Relaxed structures from a DFT study of GaN (F-43m); in shear on (111) along [11-2]

They can include metastable forms, forms that only their symmetry keeps from distorting, and reference structures, such as a clean host or a free molecule. Many lattices were held, and may come from another functional.

The crystal (GaN), relaxed in r2SCAN with its shear strain held at 1.4% and its other strains free:
{"group": "Cm", "cell": {"a": 5.491, "b": 3.193, "c": 3.203, "beta": 125.56}, "sites": [["Ga", "2a", 0.4998, 0.5, 0.9995], ["N", "2a", 0.2502, 0.5, 0.2505]]}

The crystal (GaN), relaxed in r2SCAN with its shear strain held at 3.5% and its other strains free:
{"group": "Cm", "cell": {"a": 5.455, "b": 3.205, "c": 3.231, "beta": 126.05}, "sites": [["Ga", "2a", 0.4994, 0.5, 0.9989], ["N", "2a", 0.2506, 0.5, 0.2511]]}

The crystal (GaN), relaxed in r2SCAN with its shear strain held at 7% and its other strains free:
{"group": "Cm", "cell": {"a": 5.398, "b": 3.226, "c": 3.277, "beta": 126.94}, "sites": [["Ga", "2a", 0.4988, 0.5, 0.9981], ["N", "2a", 0.2512, 0.5, 0.2519]]}

The crystal (GaN), relaxed in r2SCAN with its shear strain held at 10.5% and its other strains free:
{"group": "Cm", "cell": {"a": 5.346, "b": 3.248, "c": 3.323, "beta": 127.9}, "sites": [["Ga", "2a", 0.4982, 0.5, 0.9973], ["N", "2a", 0.2518, 0.5, 0.2527]]}

The crystal (GaN), relaxed in r2SCAN with its shear strain held at 14% and its other strains free:
{"group": "Cm", "cell": {"a": 5.296, "b": 3.27, "c": 3.368, "beta": 128.92}, "sites": [["Ga", "2a", 0.4975, 0.5, 0.9966], ["N", "2a", 0.2525, 0.5, 0.2534]]}

The crystal (GaN), relaxed in r2SCAN with its shear strain held at 17.5% and its other strains free:
{"group": "Cm", "cell": {"a": 5.252, "b": 3.293, "c": 3.413, "beta": 129.99}, "sites": [["Ga", "2a", 0.4969, 0.5, 0.996], ["N", "2a", 0.2531, 0.5, 0.254]]}

The crystal (GaN), relaxed in r2SCAN with its shear strain held at 21% and its other strains free:
{"group": "Cm", "cell": {"a": 5.211, "b": 3.314, "c": 3.458, "beta": 131.1}, "sites": [["Ga", "2a", 0.4961, 0.5, 0.9954], ["N", "2a", 0.2539, 0.5, 0.2546]]}

The crystal (GaN), relaxed in r2SCAN with its shear strain held at 24.5% and its other strains free:
{"group": "Cm", "cell": {"a": 5.174, "b": 3.335, "c": 3.503, "beta": 132.25}, "sites": [["Ga", "2a", 0.4954, 0.5, 0.9949], ["N", "2a", 0.2546, 0.5, 0.2551]]}

The crystal (GaN), relaxed in r2SCAN with its shear strain held at 28% and its other strains free:
{"group": "Cm", "cell": {"a": 5.143, "b": 3.353, "c": 3.549, "beta": 133.4}, "sites": [["Ga", "2a", 0.4943, 0.5, 0.9939], ["N", "2a", 0.2557, 0.5, 0.2561]]}

The crystal (GaN), relaxed in r2SCAN with its shear strain held at 31.5% and its other strains free:
{"group": "Cm", "cell": {"a": 5.12, "b": 3.365, "c": 3.597, "beta": 134.58}, "sites": [["Ga", "2a", 0.4928, 0.5, 0.9927], ["N", "2a", 0.2572, 0.5, 0.2573]]}

The crystal (GaN), relaxed in r2SCAN with its shear strain held at 35% and its other strains free:
{"group": "Cm", "cell": {"a": 5.092, "b": 3.371, "c": 3.561, "beta": 134.24}, "sites": [["Ga", "2a", 0.0002, 0, 0.0096], ["N", "2a", 0.4998, 0, 0.7404]]}

The crystal (GaN), relaxed in r2SCAN with its shear strain held at 38.5% and its other strains free:
{"group": "Cm", "cell": {"a": 5.066, "b": 3.373, "c": 3.481, "beta": 133.05}, "sites": [["Ga", "2a", 0.0005, 0, 0.0125], ["N", "2a", 0.4995, 0, 0.7375]]}

The crystal (GaN), relaxed in r2SCAN with its shear strain held at 42% and its other strains free:
{"group": "Cm", "cell": {"a": 5.046, "b": 3.366, "c": 3.405, "beta": 131.84}, "sites": [["Ga", "2a", 0.0006, 0, 0.0159], ["N", "2a", 0.4994, 0, 0.7341]]}

The crystal (GaN), relaxed in r2SCAN with its shear strain held at 49% and its other strains free:
{"group": "Cm", "cell": {"a": 5.038, "b": 3.318, "c": 3.276, "beta": 129.51}, "sites": [["Ga", "2a", 0.0007, 0, 0.028], ["N", "2a", 0.4993, 0, 0.722]]}

The crystal (GaN), relaxed in r2SCAN with its shear strain held at 52.5% and its other strains free:
{"group": "Cm", "cell": {"a": 5.048, "b": 3.276, "c": 3.217, "beta": 128.43}, "sites": [["Ga", "2a", 0.0005, 0, 0.0371], ["N", "2a", 0.4995, 0, 0.7129]]}

The crystal (GaN), relaxed in r2SCAN with its shear strain held at 45.5% and its other strains free:
{"group": "Cm", "cell": {"a": 5.037, "b": 3.347, "c": 3.338, "beta": 130.66}, "sites": [["Ga", "2a", 0.0007, 0, 0.0213], ["N", "2a", 0.4993, 0, 0.7287]]}

The crystal (GaN), relaxed in PBEsol with its shear strain held at 1.4% and its other strains free:
{"group": "Cm", "cell": {"a": 5.489, "b": 3.191, "c": 3.202, "beta": 125.56}, "sites": [["Ga", "2a", 0.4997, 0.5, 0.9995], ["N", "2a", 0.2503, 0.5, 0.2505]]}

The crystal (GaN), relaxed in PBEsol with its shear strain held at 3.5% and its other strains free:
{"group": "Cm", "cell": {"a": 5.452, "b": 3.204, "c": 3.23, "beta": 126.05}, "sites": [["Ga", "2a", 0.4994, 0.5, 0.9989], ["N", "2a", 0.2506, 0.5, 0.2511]]}

The crystal (GaN), relaxed in PBEsol with its shear strain held at 7% and its other strains free:
{"group": "Cm", "cell": {"a": 5.395, "b": 3.225, "c": 3.275, "beta": 126.93}, "sites": [["Ga", "2a", 0.4988, 0.5, 0.998], ["N", "2a", 0.2512, 0.5, 0.252]]}

The crystal (GaN), relaxed in PBEsol with its shear strain held at 10.5% and its other strains free:
{"group": "Cm", "cell": {"a": 5.342, "b": 3.247, "c": 3.321, "beta": 127.9}, "sites": [["Ga", "2a", 0.4982, 0.5, 0.9973], ["N", "2a", 0.2518, 0.5, 0.2527]]}

The crystal (GaN), relaxed in PBEsol with its shear strain held at 14% and its other strains free:
{"group": "Cm", "cell": {"a": 5.293, "b": 3.27, "c": 3.366, "beta": 128.92}, "sites": [["Ga", "2a", 0.4975, 0.5, 0.9966], ["N", "2a", 0.2525, 0.5, 0.2534]]}

The crystal (GaN), relaxed in PBEsol with its shear strain held at 17.5% and its other strains free:
{"group": "Cm", "cell": {"a": 5.248, "b": 3.292, "c": 3.411, "beta": 130.0}, "sites": [["Ga", "2a", 0.4968, 0.5, 0.9959], ["N", "2a", 0.2532, 0.5, 0.2541]]}

The crystal (GaN), relaxed in PBEsol with its shear strain held at 21% and its other strains free:
{"group": "Cm", "cell": {"a": 5.207, "b": 3.314, "c": 3.456, "beta": 131.11}, "sites": [["Ga", "2a", 0.496, 0.5, 0.9953], ["N", "2a", 0.254, 0.5, 0.2547]]}

The crystal (GaN), relaxed in PBEsol with its shear strain held at 24.5% and its other strains free:
{"group": "Cm", "cell": {"a": 5.17, "b": 3.334, "c": 3.5, "beta": 132.25}, "sites": [["Ga", "2a", 0.4951, 0.5, 0.9946], ["N", "2a", 0.2549, 0.5, 0.2554]]}

The crystal (GaN), relaxed in PBEsol with its shear strain held at 28% and its other strains free:
{"group": "Cm", "cell": {"a": 5.139, "b": 3.352, "c": 3.546, "beta": 133.4}, "sites": [["Ga", "2a", 0.494, 0.5, 0.9937], ["N", "2a", 0.256, 0.5, 0.2563]]}

The crystal (GaN), relaxed in PBEsol with its shear strain held at 31.5% and its other strains free:
{"group": "Cm", "cell": {"a": 5.115, "b": 3.364, "c": 3.594, "beta": 134.58}, "sites": [["Ga", "2a", 0.4924, 0.5, 0.9923], ["N", "2a", 0.2576, 0.5, 0.2577]]}

The crystal (GaN), relaxed in PBEsol with its shear strain held at 35% and its other strains free:
{"group": "Cm", "cell": {"a": 5.087, "b": 3.371, "c": 3.558, "beta": 134.24}, "sites": [["Ga", "2a", 0.0002, 0, 0.0099], ["N", "2a", 0.4998, 0, 0.7401]]}

The crystal (GaN), relaxed in PBEsol with its shear strain held at 38.5% and its other strains free:
{"group": "Cm", "cell": {"a": 5.06, "b": 3.374, "c": 3.476, "beta": 133.05}, "sites": [["Ga", "2a", 0.0005, 0, 0.0128], ["N", "2a", 0.4995, 0, 0.7372]]}

The crystal (GaN), relaxed in PBEsol with its shear strain held at 42% and its other strains free:
{"group": "Cm", "cell": {"a": 5.04, "b": 3.366, "c": 3.401, "beta": 131.83}, "sites": [["Ga", "2a", 0.0007, 0, 0.0166], ["N", "2a", 0.4993, 0, 0.7334]]}

The crystal (GaN), relaxed in PBEsol with its shear strain held at 49% and its other strains free:
{"group": "Cm", "cell": {"a": 5.032, "b": 3.317, "c": 3.27, "beta": 129.52}, "sites": [["Ga", "2a", 0.0009, 0, 0.0292], ["N", "2a", 0.4991, 0, 0.7208]]}

The crystal (GaN), relaxed in PBEsol with its shear strain held at 52.5% and its other strains free:
{"group": "Cm", "cell": {"a": 5.046, "b": 3.271, "c": 3.213, "beta": 128.48}, "sites": [["Ga", "2a", 0.0007, 0, 0.0392], ["N", "2a", 0.4993, 0, 0.7108]]}

The crystal (GaN), relaxed in PBEsol with its shear strain held at 45.5% and its other strains free:
{"group": "Cm", "cell": {"a": 5.032, "b": 3.347, "c": 3.333, "beta": 130.66}, "sites": [["Ga", "2a", 0.0009, 0, 0.0222], ["N", "2a", 0.4991, 0, 0.7278]]}

The crystal (GaN), relaxed in RPBE with the lattice free:
{"group": "F-43m", "cell": {"a": 4.586}, "sites": [["Ga", "4a", 0, 0, 0], ["N", "4c", 0.25, 0.25, 0.25]]}

The crystal (GaN), relaxed in RPBE with its shear strain held at 1.4% and its other strains free:
{"group": "Cm", "cell": {"a": 5.591, "b": 3.25, "c": 3.262, "beta": 125.56}, "sites": [["Ga", "2a", 0.4998, 0.5, 0.9996], ["N", "2a", 0.2502, 0.5, 0.2504]]}

The crystal (GaN), relaxed in RPBE with its shear strain held at 3.5% and its other strains free:
{"group": "Cm", "cell": {"a": 5.554, "b": 3.263, "c": 3.29, "beta": 126.03}, "sites": [["Ga", "2a", 0.4994, 0.5, 0.999], ["N", "2a", 0.2506, 0.5, 0.251]]}

The crystal (GaN), relaxed in RPBE with its shear strain held at 7% and its other strains free:
{"group": "Cm", "cell": {"a": 5.497, "b": 3.283, "c": 3.338, "beta": 126.91}, "sites": [["Ga", "2a", 0.4989, 0.5, 0.9982], ["N", "2a", 0.2511, 0.5, 0.2518]]}

The crystal (GaN), relaxed in RPBE with its shear strain held at 10.5% and its other strains free:
{"group": "Cm", "cell": {"a": 5.444, "b": 3.305, "c": 3.385, "beta": 127.87}, "sites": [["Ga", "2a", 0.4983, 0.5, 0.9975], ["N", "2a", 0.2517, 0.5, 0.2525]]}

The crystal (GaN), relaxed in RPBE with its shear strain held at 14% and its other strains free:
{"group": "Cm", "cell": {"a": 5.397, "b": 3.327, "c": 3.432, "beta": 128.9}, "sites": [["Ga", "2a", 0.4978, 0.5, 0.9969], ["N", "2a", 0.2522, 0.5, 0.2531]]}

The crystal (GaN), relaxed in RPBE with its shear strain held at 17.5% and its other strains free:
{"group": "Cm", "cell": {"a": 5.352, "b": 3.348, "c": 3.478, "beta": 129.97}, "sites": [["Ga", "2a", 0.4971, 0.5, 0.9963], ["N", "2a", 0.2529, 0.5, 0.2537]]}

The crystal (GaN), relaxed in RPBE with its shear strain held at 21% and its other strains free:
{"group": "Cm", "cell": {"a": 5.312, "b": 3.368, "c": 3.525, "beta": 131.07}, "sites": [["Ga", "2a", 0.4964, 0.5, 0.9957], ["N", "2a", 0.2536, 0.5, 0.2543]]}

The crystal (GaN), relaxed in RPBE with its shear strain held at 24.5% and its other strains free:
{"group": "Cm", "cell": {"a": 5.277, "b": 3.388, "c": 3.572, "beta": 132.22}, "sites": [["Ga", "2a", 0.4955, 0.5, 0.9951], ["N", "2a", 0.2545, 0.5, 0.2549]]}

The crystal (GaN), relaxed in RPBE with its shear strain held at 28% and its other strains free:
{"group": "Cm", "cell": {"a": 5.247, "b": 3.404, "c": 3.62, "beta": 133.38}, "sites": [["Ga", "2a", 0.4945, 0.5, 0.9943], ["N", "2a", 0.2555, 0.5, 0.2557]]}

The crystal (GaN), relaxed in RPBE with its shear strain held at 31.5% and its other strains free:
{"group": "Cm", "cell": {"a": 5.225, "b": 3.416, "c": 3.67, "beta": 134.54}, "sites": [["Ga", "2a", 0.4931, 0.5, 0.993], ["N", "2a", 0.2569, 0.5, 0.257]]}

The crystal (GaN), relaxed in RPBE with its shear strain held at 35% and its other strains free:
{"group": "Cm", "cell": {"a": 5.199, "b": 3.423, "c": 3.638, "beta": 134.27}, "sites": [["Ga", "2a", 0.0001, 0, 0.0087], ["N", "2a", 0.4999, 0, 0.7413]]}

The crystal (GaN), relaxed in RPBE with its shear strain held at 38.5% and its other strains free:
{"group": "Cm", "cell": {"a": 5.172, "b": 3.427, "c": 3.556, "beta": 133.07}, "sites": [["Ga", "2a", 0.0003, 0, 0.0111], ["N", "2a", 0.4997, 0, 0.7389]]}

The crystal (GaN), relaxed in RPBE with its shear strain held at 42% and its other strains free:
{"group": "Cm", "cell": {"a": 5.154, "b": 3.418, "c": 3.482, "beta": 131.87}, "sites": [["Ga", "2a", 0.0005, 0, 0.0144], ["N", "2a", 0.4995, 0, 0.7356]]}

The crystal (GaN), relaxed in RPBE with its shear strain held at 45.5% and its other strains free:
{"group": "Cm", "cell": {"a": 5.142, "b": 3.407, "c": 3.413, "beta": 130.65}, "sites": [["Ga", "2a", 0.0006, 0, 0.0183], ["N", "2a", 0.4994, 0, 0.7317]]}

The crystal (GaN), relaxed in RPBE with its shear strain held at 52.5% and its other strains free:
{"group": "Cm", "cell": {"a": 5.147, "b": 3.348, "c": 3.289, "beta": 128.36}, "sites": [["Ga", "2a", 0, 0, 0.031], ["N", "2a", 0.5, 0, 0.719]]}

The crystal (GaN), relaxed in RPBE with its shear strain held at 49% and its other strains free:
{"group": "Cm", "cell": {"a": 5.14, "b": 3.382, "c": 3.349, "beta": 129.49}, "sites": [["Ga", "2a", 0.0005, 0, 0.0241], ["N", "2a", 0.4995, 0, 0.7259]]}
